Computed values

At the r2SCAN+rVV10 on rescaled r2SCAN geometries level, Cl at an interstitial site in Mo3Al [Pm-3n, No. 223] (Cl2 partial pressure of 1 bar, provided no compound precipitates) (remark: not checked against measurements) shows a log10 of the solubility in Cl atoms per host atom (100 °C) of -90.4, a log10 of the solubility in Cl atoms per host atom (400 °C) of -52.3 and a log10 of the solubility in Cl atoms per host atom (800 °C) of -34.6.
At the r2SCAN level, a Zn atom (neighbours O at 1.94, 1.95, 2.05 and 2.27 Å; H at 1.67 Å; nearest metal In at 2.99 Å; 1.67 Å from the defect) at an O vacancy holding two H (charge +1; as two H on metals; the missing O was bonded to 1 In, 1 Ga and 2 Zn; nearest metals In at 1.8 Å, Zn at 2.2 Å, Zn at 2.2 Å, Ga at 2.3 Å and Zn at 3.5 Å) in amorphous oxide with a metal composition of In:Ga:Zn = 2:1:1 (remark: a learned potential made the glass; the structure isn't a minimum in HSE06; this form is never the stable one in HSE06) shows a net s spin on the atom (in its PAW sphere) of -0.012 electrons, a net p spin on the atom (in its PAW sphere) of 0.010 electrons and a net d spin on the atom (in its PAW sphere) of 0.074 electrons.
According to PBEsol, the band of the bend of OH bonded to two Hf (the lower in wavenumber of 2 such; 2 modes per cell) at the reacting site before the step O-H* + WF6 → O-WF5* + HF on hydroxyl-terminated monoclinic HfO2(-111) with 2.3 terminal and 2.3 bridged OH per nm² (in-plane cell area of 1.3 nm²) (remark: not checked against measurements; rough, from few k-points) has an infrared intensity (per cell, summed over both in-plane directions) of 270 km/mol.
According to r2SCAN on HSE06 geometries, a C-for-O substitution in monoclinic ZrO2 (charge +2, spin 1, on the O site with 3 Zr at a mean 2.09 Å, about C1 symmetry, nucleus: C with 1 O at 1.32 Å and 3 Zr at 2.37 to 2.44 Å, part of the defect and with the most spin) (remark: this charge is never the stable one; the ground state is unsure; in a test radical the isotropic part was over 25% off the all-electron value) has an isotropic ¹³C hyperfine coupling a of 116 MHz and an axial ¹³C hyperfine coupling b (A∥ = a + 2b) of -32.2 MHz.
According to PBEsol on HSE06 geometries, H at an interstitial site in Si2N2O [Cmc2_1, No. 36] (charge 0, spin 1/2, about Cs symmetry, nucleus: Si with 1 O at 1.62 Å and 3 N at 1.72 to 1.73 Å, 3.32 Å from the atom with the most spin, mean of 2 alike) (remark: this charge is never the stable one) has a net spin on the atom (in its Voronoi cell) of 0.001 electrons.
At the transition-state theory on rev-vdW-DF2//r2SCAN+rVV10 level, the reaction [C4H9S]* + Ru(dmbd)(CO)3 → [C4H9S]Ru(dmbd)(CO)2* + CO (Ru(dmbd)(CO)3 = tricarbonyl(2,3-dimethylbutadiene)ruthenium) at a full inhibitor layer of butanethiol (bound by BuSH → C4H9S* + ½ H2; 5.6 per nm²), less one molecule per cell, on clean TiN(100) (surface cell area 1.78 nm², p = 10 Pa) (remark: not checked against measurements; a spectator ligand has slipped on or left its metal; from a constrained structure, not a true saddle; its electronic state is in doubt; the reference layer relaxed to a lower form; the separated products may be too high; with estimated vibrations) shows a log10 of the net rate per site in s⁻¹, ignoring competing reactions (150 °C) of -34.7, a log10 of the net rate per site in s⁻¹, ignoring competing reactions (250 °C) of -28.7 and a log10 of the net rate per site in s⁻¹, ignoring competing reactions (350 °C) of -24.7.
At the PBEsol level, W_4/α-cristobalite SiO2(101) with 4.9 single Si–OH groups per nm² (lowest-energy geometry found, no chemical reaction with the support) (remark: the same calculation in r2SCAN+rVV10 missed its lab check; may include a change of the surface itself; rests on an intact structure that is metastable against reacting with the surface) shows a binding energy per atom against isolated adatoms (positive if bound) of 4.35 eV, an energy to detach one atom as an isolated adatom of 6.11 eV, an energy per atom relative to the bulk metal of 4.29 eV and a binding energy per atom against free atoms (positive if bound) of 4.85 eV.
At the r2SCAN+rVV10 level, the band of the antisymmetric N-H stretch of weakly hydrogen-bonded NH2 bonded to Al (4 modes per cell) at the reacting site after the step N-H* + MoO2Cl2 → N-MoO2Cl* + HCl on (NH2 + H)/AlN(10-10) at full coverage (one NH2 atop each surface Al, one H atop each surface N) (in-plane cell area of 0.9 nm²) (remark: the product may have lower forms; rough for a hydrogen-bonded group) shows an anharmonic wavenumber (Morse estimate) of 3369 cm-1.
At the r2SCAN+rVV10 level, the reaction Si-H + H2 → Si-H + H2 of one molecule with one Si-H bond in Si44N62H26 model of a-SiN:H with 20% hydrogen content (single site chosen for low TS energy, bond length: 1.48 Å, attacked Si coordination: 1 H + 3 N, leaving H coordination: 1 Si) (remark: the glass is a bond-switching model; an exchange, so it measures only a rearrangement of the glass) shows a zero-point correction to the reaction energy (from the free gas and the empty glass, with the by-product removed to the gas) of 0.00 eV.
According to r2SCAN-D4//ωB97X-D3(BJ), the gas-phase dissociative ionization e⁻ + Hdmae → CH2NMe2 + CH2OH⁺ + 2 e⁻ (parent molecule: 2-dimethylaminoethanol) has a thermochemical threshold energy at 0 K of 10.76 eV.
At the a mean-field microkinetic model on optB88-vdW//rev-vdW-DF2 (worse than guessing on published processes) level, thermal ALD of TiSi2 on Si-terminated C54-TiSi2(111) from Ti(N(CH3)2)2Cl2, then SiH2Cl2 (doses: 10 Pa for 2 s then 100 Pa for 10 s, with 5 s purges) (remark: this model missed its lab check; growth from the precursor alone may be false; the model has no sink for the precursor's carbon, so any that stays limits growth; some by-products' volatility is assumed; saturation is unsure, as dense layers rebuild the surface; no growth of TiSi2, with solid SiC favoured; that may be false, as this functional puts deposition too far uphill) shows a net Si growth per cycle (100 °C) of 0.00 atoms/nm², a net Ti growth per cycle (100 °C) of 0.00 atoms/nm², a net Si growth per cycle (200 °C) of 0.00 atoms/nm² and a net Ti growth per cycle (200 °C) of 0.00 atoms/nm².
At the transition-state theory on rev-vdW-DF2//r2SCAN+rVV10 (no better than guessing on published processes) level, the initial uptake of bis(ethylcyclopentadienyl)ruthenium after the inhibitor 2,2,6,6-tetramethyl-3,5-heptanedione (enol) (100 Pa; a full layer wherever it stays) on uncovered Ru(0001) compared with a SiOCH surrogate, methylated amorphous SiO2 carrying 2.8 Si-bound CH3 and 1.4 OH per nm² (precursor pressure of 10 Pa) (remark: this method missed its lab check on sticking probabilities; first steps on ideal surfaces, not a film's selectivity; one patch of a glass that a learned potential made; the limits are for a further step that takes 1 s or no time; the slab may have a lower form; this approach missed its lab check on selectivity; uptake on Ru(0001) is rough; uptake on SiOCH may be too high) shows a lower limit of log10 of the uptake rate on Ru(0001) over that on SiOCH (150 °C) of 0.9 and a upper limit of log10 of the uptake rate on Ru(0001) over that on SiOCH (150 °C) of 3.9.
At the detailed balance with unit sticking on r2SCAN+rVV10//rev-vdW-DF2 level, SiH3F adspecies on the Si termination of Mo5Si3(110) (remark: the same calculation in rev-vdW-DF2 missed its lab check on binding energies) shows a log10 of the desorption rate constant in s⁻¹ (200 °C) of 1.8, a log10 of the desorption rate constant in s⁻¹ (300 °C) of 4.3 and a log10 of the desorption rate constant in s⁻¹ (400 °C) of 6.1.
According to PBE0-D3(BJ)/SMD//B3LYP-D4, aqueous Zr-O scission with the HF/H3O⁺ pair as the etchant (ZrF3-OZr(OH)3 cluster for ZrO2) (3 further explicit waters, etchant at 1 mol/L, its parts already together, a second alternative to the lowest path found, a path on which the metal first binds the new group) (remark: this method missed its lab check; the metal has fewer neighbors than in many solids, so may react far more easily than its film; the metal may hold too few waters; ωB97M-V's barriers on metals are below measured ones; forms with a further bridge, which can be much lower, were left out) has a Gibbs energy barrier at 25 °C (largest rise from the reactants or any minimum reached first) of 58.5 kJ/mol.
At the HSE06 on r2SCAN+rVV10 geometries level, a free-standing (011) film of 8 cation layers cut from monoclinic (P21/c) Hf0.5Zr0.5O2 (Hf and Zr in alternate planes, at +3% biaxial strain, bare) (remark: not checked against measurements) shows a surface energy (mean of both faces, relative to the equally strained crystal) of 1.41 J/m², an energy relative to the bulk monoclinic (P21/c) phase without strain of 489.3 meV per cation, an energy of the equally strained crystal that it was cut from relative to the bulk monoclinic (P21/c) phase without strain of 52.0 meV per cation and a magnitude of the difference between its faces' vacuum levels of 0.06 eV.
At the ωB97M-V/SMD//B3LYP-D4 level, aqueous-phase HF attack cleaving the Ta–N linkage of the TaO(OH)2-NHTaO(OH)2 cluster representing an oxidized tantalum nitride surface (3 extra explicit H2O, [etchant] = 1 M, incoming ligand coordinates to the metal first) (remark: this method missed its lab check; includes the metal's uptake of water; the metal may hold too few waters; forms with a further bridge, which can be much lower, were left out) shows a Gibbs energy of the reactant complex relative to the separated reactants (25 °C) of -91.7 kJ/mol, a Gibbs energy of the first transition state relative to the separated reactants (Ta-F forms and H transfer, 25 °C) of 24.7 kJ/mol, a Gibbs energy of the intermediate relative to the separated reactants (with the bond whole and a new group other than water on the metal, 25 °C) of -83.4 kJ/mol, a Gibbs energy of the second transition state relative to the separated reactants (Ta-N breaks, 25 °C) of 54.8 kJ/mol and a Gibbs energy of the product complex relative to the separated reactants (25 °C) of -187.3 kJ/mol.
According to HSE06 on r2SCAN geometries, an In atom (neighbours O at 2.02, 2.06 and 2.06 Å; H at 1.79 Å; nearest metal Ga at 3.16 Å; 1.79 Å from the defect) at an O vacancy holding two H (charge 0; as two H on metals; the missing O was bonded to 1 In, 1 Ga and 2 Zn; nearest metals In at 1.9 Å, Zn at 2.4 Å, Zn at 2.4 Å, Ga at 2.7 Å and Zn at 3.4 Å) in amorphous In-Ga-Zn oxide (In:Ga:Zn = 1:1:2) (remark: such values missed their lab check, which had only other elements; a learned potential made the glass; includes a lasting rearrangement of the glass) has a quadrupole coupling C_Q of ¹¹⁵In of -202 MHz and a field-gradient asymmetry η of 0.78.
According to ωB97M(2)//PBE0-D3(BJ), the gas-phase reaction ZrCp2(OEt)2 → ZrCp2(OEt) + OEt (remark: not checked against measurements) has a bond dissociation enthalpy at 298 K of 399.8 kJ/mol.
At the r2SCAN ΔSCF on r2SCAN+rVV10 geometries level, a Se atom (bonded to 2 H, and to Ir of the surface) of intact adsorbed H2Se on Ir(111) with a quarter monolayer of O adsorbed at fcc hollows in a (2×2) pattern (surface coverage 0.98 nm⁻²) (remark: its lab check passed, but had no case like this; its calibration, in a metal, may not carry over) shows a core-level Se 3d5/2 binding energy (from the Fermi level, calibrated to one measured line) of 56.07 eV.
At the rev-vdW-DF2 level, the band of the antisymmetric Ge-H stretch of GeH3 bonded to Ge (4 modes per cell) at the reacting site after the step Ge2H6(g) → GeH3* + GeH3* (at the two atoms of one dimer (bare Ge and bare Ge)) on H/Si(001)-(2×1) (fully covered apart from the reacting sites) (in-plane cell area of 2.4 nm²) (remark: the product may have lower forms) shows a harmonic wavenumber (intensity-weighted mean) of 2065 cm-1.
According to LAK on r2SCAN geometries, an In atom (bonded to 6 O at 2.06 to 2.44 Å) in amorphous oxide with a metal composition of In:Ga:Zn = 4:1:1 (quenched, defect-free, sample ID 1) (remark: such values missed their lab check, which had only other elements; a learned potential made the glass) has a quadrupole coupling C_Q of ¹¹⁵In of -244 MHz.
At the LDA level, single-layer Ga2S3 with an α-In2Se3-type structure (at -4% biaxial strain, in a form with sixfold metals and the middle anion moved along a lattice vector, on the polar form's lattice) (remark: not checked against measurements) shows an energy relative to the polar form of 47.79 meV per 5-atom cell.
According to HISS, normal O site near the interface of an amorphous Al2O3 film on amorphous In3GaZn2O8 (6.8 Å into the amorphous In3GaZn2O8 from interface 1, total charge +1, reaction: O-H → H on another O, sought towards the channel's middle) (remark: one path at one site in one model; the start is hardly a minimum; not checked against measurements) has a forward barrier of 0.03 eV.
At the ωB97X-D3(BJ) level, gaseous RhH2Cl⁺ (doublet, rearranged, cation of: chlorodihydridorhodium) (remark: a ground state's spin is unsure) shows a Hirshfeld charge on the Rh atom of 0.75 e, a Hirshfeld charge on each H atom of 0.10 e, a Hirshfeld charge on the Cl atom of 0.06 e, a Hirshfeld spin population on the Rh atom of 0.80, a Hirshfeld spin population on each H atom of 0.00 and a Hirshfeld spin population on the Cl atom of 0.19.